First-principles data

Compound; Space group; Theory; Remark; Result
InFeO3; P63mc; r2SCAN+U; -; "maximum on-site magnetic moment 3.82 μB; magnetic polarization J 0.00 T; energy change from FM to the most stable non-FM ordering -202 meV per magnetic atom"
HfTa2Co9; P-3m1; r2SCAN; -; "maximum on-site magnetic moment 0.97 μB; magnetic polarization J 0.52 T; magnitude of the spin polarization at the Fermi level 94 %; energy change from FM to the most stable non-FM ordering 11 meV per magnetic atom"
Pd8NiB; C2/m; PBEsol; the magnetic order is undecided; "maximum on-site magnetic moment 0.89 μB; magnetic polarization J 0.00 T; magnitude of the spin polarization at the Fermi level 0.00 %; energy change from FM to the most stable non-FM ordering 0.0 meV per magnetic atom"
Pt3AlO2; P-3m1; r2SCAN; the magnetic order is undecided; "maximum on-site magnetic moment 0.32 μB; magnetic polarization J 0.07 T; magnitude of the spin polarization at the Fermi level 20 %; energy change from FM to the most stable non-FM ordering 0.0 meV per magnetic atom"